The reaction Ti(NMe2)4 → Ti(NMe2)3* + NMe2* (dissociative adsorption) on adsorbate-free GaAs(110) (1.35 nm² slab cell) was studied in RPBE//r2SCAN+rVV10 (remark: r2SCAN+rVV10 missed its lab check on barriers; a higher saddle may lie on the way; the saddle covers only a later part of the step; the saddle may be that of another motion), where its activation energy from the adsorbed state equals 0.06 eV, its relative energy of the transition state (zero = separated reactants) equals 1.33 eV and its overall energy barrier (largest rise from any state to a later one) equals 1.33 eV.
Within r2SCAN+rVV10, the etch step H(g) → H (on the site's neighbour Si), with the surface's Si-Si parted (the first reaction of H• near the Si-Si back bond of (*Si)2(*SiH)SiH; biaxially strained by -2%) on (2×1)-reconstructed Si(100) surface with each dimer atom capped by a single H (periodic slab with a lateral area of 1.14 nm²) is found to have a ΔZPE_rxn (separated reactants → product) of 0.18 eV.
heavily doped AlP (F-43m) with 1.56% substitution of Al by C ([C] = 3.8×10²⁰ cm⁻³) (regularly spaced neutral dopants, constrained to the pristine r2SCAN cell, no SO coupling) was studied in DFT-r2SCAN (remark: not checked against measurements), where its calculated mean in-gap impurity-band position ⟨EIB⟩ − E_VBM (minority spin) equals 1.75 eV, its calculated offset from the valence band maximum to the lower edge of the minority-spin in-gap dopant band equals 1.50 eV, its calculated top of the minority-spin in-gap impurity band relative to the VBM equals 1.83 eV, its electron filling of the in-gap impurity band (minority spin) equals 10 %, its percentage carbon character of the dopant-induced in-gap band in the minority spin channel equals 22 % and its proportion of the impurity-induced minority-spin gap states on the carbon atom's nearest neighbours equals 37 %.
Within PBEsol on rescaled r2SCAN geometries, cleavage along a (100) plane doped with Pt at Mo sites in cubic Mo (Im-3m, #229) (Pt coverage 2.52 atoms nm⁻² or 1 per 4 primitive 1×1 cells, no net cell charge, cleavage through a 1.58 Å interlayer gap) (remark: not checked against measurements; may be of another magnetic state) is found to have an energy per unit cross-sectional area to cleave into two relaxed surfaces of 6.18 J/m2.
Within DD-PBE0 on HSE06 geometries, an yttrium dopant on a hafnium site in HfZrO₄ (Pc, #7) (polar orthorhombic phase, Hf and Zr in alternate (001) planes, charge +1, spin 1, about C1 symmetry, nucleus: O with 2 Hf at 2.14 to 2.20 Å, 1 Zr at 2.32 Å and 1 O at 2.36 Å, with the most spin) (remark: a lower, rearranged state exists; the defect's images may have set the spin's place) is found to have an isotropic ¹⁷O hyperfine constant A_iso of -24.5 MHz, an anisotropic ¹⁷O hyperfine coupling constant b (A∥ = a + 2b) of -47.8 MHz, a ¹⁷O quadrupole coupling constant of -9.57 MHz and a local spin population from Voronoi analysis of 0.620 electrons.
cubic SrTiO3 (Pm-3m) with Hf on 6.25% of the Ti sites (1.0×10²¹ cm⁻³) (periodic array of neutral dopants, at the undoped r2SCAN lattice, no spin-orbit coupling) was studied in HSE06 on r2SCAN geometries (remark: this method missed its lab check; forms that distort the whole host were lower), where its calculated Δ(EC − EV) on doping for the host-like band edges equals 0.070 eV.
Within rev-vdW-DF2, the band of the antisymmetric C-H stretch of CH3 bonded to N (mixed with the C-H stretch of CH3 bonded to N; the 3rd highest in wavenumber of 3 such; 2 modes per cell) at the reacting site after the step Hf(NMe2)4 → Hf(NMe2)3* + NMe2* on Ru(0001), with a quarter layer of O in hcp hollows (2×2) (1.0 nm² cell) (remark: not checked against measurements; the product may have lower forms) is found to have an integrated IR absorption intensity per cell, polarised along the surface normal of 1.3 km/mol.
Within r2SCAN + one-dimensional multiphonon theory with HSE06 coupling, an antimony dopant on a nitrogen site in wurtzite AlN (μ_tot(q = +1) = 1 μB, μ_tot(q = 0) = 0 μB) (remark: the carrier changes its orbital on the way; from an extrapolated curve; such values missed their lab check badly, and real capture can be far faster) is found to have a direct NMP hole capture cross section, 300 K, charge state 0 of 9e-17 cm².
Within DFT (LDA), wz-ZnO with a cation-site Cd concentration of 8.33% (single-domain (0001) epitaxial film, 0% biaxial strain, alloy modeled by one Zn₄₄Cd₄O₄₈ SQS) (remark: not checked against measurements) is found to have an e33 of 1.35 C/m2, an e31 of -0.69 C/m2, an e15 of -0.54 C/m2 and a clamped-film piezoelectric coefficient e31,f of -1.43 C/m2.
An ordered monolayer of the phosphonic acid C6H7O3P (R-PO(OH)2 → RPO3H* + H*, R = phenyl, H* on a surface anion) on unpassivated (10-10) face of wurtzite ZnO was studied in rev-vdW-DF2 (remark: not checked against measurements; a small difference, which magnifies errors; at one density or more, protons moved, so the layer isn't quite the equation's product), where its ΔE_rxn per additional molecule for a coverage change from 2.39 to 2.98 nm⁻² (exothermic if negative) equals -3.4 eV and its ΔE_rxn per additional molecule for a coverage change from 2.98 to 3.98 nm⁻² (exothermic if negative) equals -2.2 eV.
Within r2SCAN+rVV10 with HSE06 band edges, a tungsten dopant on a cadmium site in cubic Mg₃CdTe₄ (P-43m, #215) (ordered compound, μi set to the pure elements) (remark: not checked against measurements) is found to have a defect formation energy at mid-gap of 4.61 eV and an equilibrium charge state for a mid-gap Fermi level of 1 e.
A Cl atom (no bond to the surface; accepting 3 H bonds from O) of reacted SiCl4 (split into Cl3Si (on O) and Cl (with no bond to the surface)) on amorphous Ta2O5 with 4.7 OH per nm² (coverage 0.79 per nm²) was studied in r2SCAN on r2SCAN+rVV10 geometries (remark: one small patch, and a learned potential made the glass; the surface is metastable, as it has a lower form; other products may be lower), where its ground-state partial charge on Cl from Bader analysis equals -0.72 e, its net Bader charge of the core-ionized chlorine atom, core-hole charge included equals 0.05 e and its gain in QTAIM electron population of the adsorbate due to the core hole (exaggerates the charge transfer) equals 0.21.
cubic CdTe (F-43m, #216) (under uniaxial strain perpendicular to (110), in-plane lattice parameters fixed) was studied in DFT-r2SCAN (remark: past the first instability in r2SCAN), where its bond distance r_Cd–Te (bond with the largest elongation, ε_tensile = 18%) equals 3.150 angstrom, its bond distance r_Cd–Te (bond with the largest elongation, ε_tensile = 21%) equals 3.221 angstrom, its bond distance r_Cd–Te (bond with the largest elongation, ε_tensile = 24%) equals 3.295 angstrom and its bond distance r_Cd–Te (bond with the largest elongation, ε_tensile = 27%) equals 3.372 angstrom.
Within HSE06-D3(BJ)//r2SCAN+rVV10 with a CCSD(T) cluster correction, the reaction O-SiH3* + MeNH2 → O-SiH2(NHMe)* + H2 (co-reactant's ligand exchange; following O-H* + SiH3(NiPr2) → O-SiH3* + HNiPr2; the grafted Si is bonded to one O of the surface) on (101) face of α-cristobalite (SiO₂) bearing 4.9 single silanols (≡Si–OH) per square nanometre (periodic cell with a 1.63 nm² cross section) (remark: not checked against measurements) is found to have a reactant adsorption energy (negative if bound) of -0.88 eV, a ΔE_rxn (separated reactants → separated products) of -0.81 eV, an energy of the adsorbed products relative to the separated reactants, prior to desorption of -0.87 eV and a gaseous product desorption energy of 0.06 eV.
A surface W atom (bonded to H and 10 W, and to C of the adsorbate; level with the adsorbate-free surface's top heavy atom; one of 2 alike) beside intact adsorbed C2H4 on bare W(110) surface (surface coverage 0.88 nm⁻²) was studied in r2SCAN ΔSCF on r2SCAN+rVV10 geometries (remark: its lab check passed, but had no case like this), where its W 4f7/2 binding energy (referenced to the Fermi level, calibrated to one measured line) equals 31.20 eV, its W 4f7/2 chemical shift referenced to the substrate's own W 4f7/2 line equals -0.19 eV, its initial-state W 4f7/2 chemical shift referenced to the substrate signal equals -0.05 eV and its relaxation contribution to the W 4f7/2 chemical shift with respect to the substrate peak equals -0.14 eV.
Within DFT-r2SCAN, an O atom (bonded to 3 In and 1 Ga; 3.10 Å from the defect) at an O vacancy (charge +2; the missing O was bonded to 2 In and 2 Zn; nearest metals Zn at 2.2 Å, In at 2.5 Å, Zn at 2.6 Å, In at 2.7 Å and Zn at 3.6 Å) in amorphous 3:1:1 indium-gallium-zinc oxide (remark: such values missed their lab check; a learned potential made the glass) is found to have a C_Q(¹⁷O) of 4.55 MHz and a ηQ of 0.77.
Within r2SCAN ΔSCF on HSE06 geometries, an In atom (bonded to 5 O at 2.06 to 2.44 Å and 1 F at 2.11 Å; bonded to the added F; 1.6 Å into the amorphous InGaZnO4 from the interface) at an O vacancy with added F (charge +1; 0.9 Å into the amorphous InGaZnO4 from the interface) in a stack of amorphous HfO₂ on an amorphous InGaZnO₄ substrate (remark: atoms' shifts narrowly missed their lab check; one small model of the interface; includes a wider rearrangement of the stack) is found to have an In 3d core-level shift relative to the same atom in the defect-free structure of 0.22 eV.
gaseous AlMe2I (name: iododimethylaluminium) was studied in binary-encounter-Bethe (BEB) theory on G0W0 levels//ωB97X-D3(BJ) (remark: this method missed its lab check), where its maximum total electron-impact ionization cross section equals 15.2 Å².
Within HSE06 ΔSCF on r2SCAN+rVV10 geometries, a surface Hf atom (bonded to 6 O, and to Cl of the adsorbate; 1.9 Å below the adsorbate-free surface's top heavy atom; one of 2 alike) beside the adsorbed product of the step O-MoCl4* + H2O → O-MoCl3(OH)* + HCl (earlier: MoCl5 binds at O-H and loses Cl as HCl) on hydroxylated (-111) face of monoclinic-phase HfO₂ bearing 2.3 terminal and 2.3 bridging OH groups per square nanometer (surface coverage 0.76 nm⁻²) (remark: its lab check passed, but had no case like this; its calibration, in a metal, may not carry over; the product may have lower forms; less sure for a transition metal in a compound) is found to have a Hf 4f7/2 core ionization energy (relative to the vacuum level of the surface with no adsorbate, calibrated using one experimental peak) of 21.44 eV.
The band of the bend of CH bonded to two C and Ru (mixed with the C-C stretch of CH bonded to two C and Ru; C-C stretch of CH2 bonded to two C; the highest in wavenumber of 6 such; one mode per cell) at the reacting site after the step Ru(EtCp)2 → C14H17Ru* + H* (Ru(EtCp)2 dissociates at a C-H bond of an ethyl's CH3) on (2×2)-O/Ir(111), 0.25 ML in fcc hollow sites (lateral cell size 1.0 nm²) was studied in rev-vdW-DF2 (remark: such values missed their lab check in r2SCAN+rVV10; the product may have lower forms), where its harmonic frequency equals 1440 cm^-1.
Si-Si back-bond oxidation of edge SiHF-Si on an H-saturated Si10 cluster mimicking a (100) silicon face, by H₂O₂ and F⁻ in water (stepwise oxidation mechanism, with 3 additional explicit waters, etchant as a preformed complex at 1 M) was studied in r2SCAN-D4/SMD//B3LYP-D4 (remark: this method missed its lab check; no saddle was found, so a constrained structure stands in for it), where its G(TS1) − G(separated reactants) for Si–O formation at 25 °C equals 36.9 kJ/mol.
A surface Ti atom (bonded to 6 O; 1.5 Å below the adsorbate-free surface's top heavy atom) beside intact adsorbed Hf(NMe2)4 on hydroxylated anatase TiO2(001), with 4.7 terminal OH per nm² (coverage 0.78 per nm²) was studied in r2SCAN+rVV10 (remark: the real surface's full reconstruction is left out; at best metastable, as a reacted form is lower), where its smallest bond length d(Ti–O) equals 1.83 angstrom and its Ti-O bond length (max) equals 2.17 angstrom.
the reaction CoCp2* → Co(Cp)* + (Cp)* on Co/Si-terminated CoSi(100) precovered with 5.1 CH3 per nm² (simulation cell of 1.56 nm² in the surface plane) was studied in RPBE//rev-vdW-DF2 (remark: a lower path may have been missed; DFT didn't follow the whole path; the reactant is unbound in this method, so this means little), where its forward activation barrier from the adsorbed reactant equals 2.32 eV.
[Sn(C₆H₅O₂)(H₂O)₂]⁺(aq) (distorted seesaw, singlet, ligand bound by 1 phenolic O and 1 phenolic OH, protonated at coordinated phenolic O; ligand, in any protonation state: catecholate) was studied in ωB97M-V/SMD//B3LYP-D4 with no outer waters, where its Wiberg bond order from Sn to the ligand's phenolic O equals 0.57, its Wiberg bond order from Sn to the ligand's phenolic OH equals 0.21, its lowest Sn–O(H2O) WBI equals 0.28 and its max. WBI(Sn–OH2) equals 0.30.
A surface Ge atom (bonded to H, Si and Ge, and to S of the adsorbate; 0.1 Å below the adsorbate-free surface's top heavy atom) beside reacted SF4 (split into F3S (on Ge) and F (on Si)) on (2×1)-reconstructed Si₀.₅Ge₀.₅(100) with each dimer atom capped by a single H (surface coverage 0.82 nm⁻²) was studied in r2SCAN+rVV10 (remark: one random arrangement of the alloy; other products may be lower), where its bonded Ge–H distance equals 1.55 angstrom, its bonded Ge–Si distance equals 2.40 angstrom, its internuclear distance of the germanium-germanium bond equals 2.42 angstrom and its surface–adsorbate Ge–S bond length equals 2.33 angstrom.
Within DFT-r2SCAN, an O atom (bonded to 2 In and 1 Ga; 2.81 Å from the defect) at interstitial H (charge -1; as a hydroxyl; nearest metals Ga at 2.5 Å, In at 2.7 Å, In at 2.9 Å, In at 2.9 Å and In at 3.0 Å) in amorphous In-Ga-Zn oxide (In:Ga:Zn = 3:2:1) (remark: not checked against measurements; a learned potential made the glass; it may ionize in a larger cell; metals trap two of the electrons, and in HSE06 such forms are almost never as stable as charge +1; includes a lasting rearrangement of the glass; without the cell's charged background, about 0.2 eV higher per unit of positive charge; with the core hole its sign may differ) is found to have an initial-state contribution to the O 1s binding energy shift from the average over O atoms in the defect-free film of 0.13 eV and an O 1s binding energy shift without final-state effects, relative to the same atom in the absence of the defect of 0.08 eV.
a regular Si-Si bond with added NH near the interface of Si4O5N2 on Si(001) (0.1 Å into the amorphous Si4O5N2 from interface 2) was studied in DFT-r2SCAN (remark: one site in one model; shallow levels aren't counted; a lower structure may be missing; the passivant doesn't stay bonded at the defect; the defect moves or rebonds away from this site), where its single stable charge state over the full range of EF in the Si gap equals 0.00 e.
A Zn atom (neighbours O at 1.91, 1.92, 2.11 and 2.13 Å; nearest metal Ga at 2.88 Å; 3.93 Å from the defect) at an O vacancy (charge +2; the missing O was bonded to 1 In, 1 Ga and 2 Zn; nearest metals Zn at 2.2 Å, Ga at 2.3 Å, Zn at 2.4 Å, In at 2.6 Å and Zn at 3.4 Å) in amorphous 2:1:3 indium-gallium-zinc oxide was studied in LAK ΔSCF on r2SCAN geometries (remark: not checked against measurements; a learned potential made the glass; without the cell's charged background, about 0.2 eV higher per unit of positive charge), where its zinc 2p core-level binding energy minus its mean value in the film without defects equals 0.11 eV.
The band of the Si-N stretch of NH2 bonded to Si (mixed with the motion of the slab's own bonds; rock of NH2 bonded to Si; 7 modes per cell) at the reacting site after the step N-MoF5* + NH3 → N-MoF4(NH2)* + HF (earlier: MoF6 binds at N-H and loses F as HF; one surface proton had also moved) on β-Si₃N₄(0001) with 6.0 NH₂/nm² and 6.0 NH/nm² (lateral cell size 1.5 nm²) was studied in rev-vdW-DF2 (remark: not checked against measurements; the product may have lower forms), where its integrated IR absorption intensity per cell, polarised along the surface normal equals 61 km/mol.
A hafnium–magnesium defect pair (Hf_Zr–Mg_Zr) in monoclinic ZrO₂ (P2₁/c, #14) (charge -1, spin 1/2, about C1 symmetry, nucleus: Hf with 7 O at 2.05 to 2.23 Å, part of the defect, 2.23 Å from the atom with the most spin) was studied in DFT-HSE06 (remark: this charge is never the stable one; the isotropic part lacks core polarization), where its isotropic hyperfine coupling constant of ¹⁷⁷Hf equals -16.5 MHz and its ¹⁷⁷Hf dipolar HFC A_dip (A∥ = A_iso + 2A_dip) equals -0.73 MHz.
Within DFT-r2SCAN, cubic RuSi (Pm-3m, #221) (stretched along [210], otherwise unconstrained) (remark: past the first instability in r2SCAN) is found to have a transverse strain along [001] at 21.2% tensile strain of -2.3 % and a transverse strain along [001] at 22.5% tensile strain of -3.0 %.
Within PBEsol with a finer k-mesh on r2SCAN+rVV10 geometries, the TiN/o-Hf₀.₅Zr₀.₅O₂/TiN stack in short circuit ((001)-oriented Pca2_1 film, Ti-terminated (111) electrodes) (8 cation planes thick, ordered alloy, rock-salt TiN strained to fit the film, abrupt single-domain model, polarization counted from cubic fluorite, with Pt in place of the metal of the electrode's first plane at its top interface, at the bottom electrode) (remark: the same calculation in r2SCAN+rVV10 missed its lab check; an electrode reconstructed; includes any change in the interface's bonding) is found to have a ΔφBn on switching P from pointing toward the electrode to pointing away from it of 0.49 eV.